When the (110) surface of RbAu3Ga2 in Pnma is calculated with DFT (r2SCAN), the surface energy γ is 0.60 J/m².
When the (110) surface of inverse Heusler Fe2CoSi in F-43m is calculated with DFT-PBEsol, the surface energy γ is 2.59 J/m².